Formula	Space group	Method	Result
Li6MnFe2O6	C2/m	r2SCAN+U	nearest-neighbour bond length d(Li–O) 1.90 angstrom; nearest-neighbour bond length d(Fe–O) 2.06 angstrom; nearest-neighbour bond length d(Mn–O) 2.12 angstrom
CaRh2Al2	P4/nmm	DFT-r2SCAN	nearest-neighbour bond length d(Rh–Al) 2.44 angstrom; nearest-neighbour bond length d(Ca–Rh) 3.16 angstrom
orthorhombic Ba4InBi8	Pmm2	r2SCAN+rVV10	nearest-neighbour bond length d(In–Bi) 3.00 angstrom; nearest-neighbour spacing d(Bi–Bi) 3.15 angstrom; nearest-neighbour bond length d(Ba–Bi) 3.54 angstrom; nearest-neighbour bond length d(Ba–In) 3.77 angstrom
monoclinic Sc4SnTe4	C2/m	r2SCAN+rVV10	nearest-neighbour bond length d(Sc–Sn) 2.89 angstrom; nearest-neighbour bond length d(Sc–Te) 2.90 angstrom
NaAc2InTe4	P2/m	r2SCAN+rVV10	nearest-neighbour bond length d(Ac–Te) 3.32 angstrom; nearest-neighbour bond length d(Na–Te) 3.37 angstrom; nearest-neighbour bond length d(In–Te) 3.40 angstrom
tetragonal Ta2RhPt	P4/mmm	DFT-r2SCAN	nearest-neighbour bond length d(Ta–Pt) 2.82 angstrom; nearest-neighbour bond length d(Ta–Rh) 2.82 angstrom
tetragonal LaZr2Co2	I4/mmm	DFT-r2SCAN	nearest-neighbour spacing d(Co–Co) 2.33 angstrom; nearest-neighbour bond length d(Zr–Co) 2.63 angstrom; nearest-neighbour bond length d(La–Co) 3.37 angstrom
PrNi2In	Pmma	DFT-r2SCAN	nearest-neighbour spacing d(Ni–Ni) 2.52 angstrom; nearest-neighbour bond length d(Ni–In) 2.63 angstrom; nearest-neighbour bond length d(Pr–Ni) 2.72 angstrom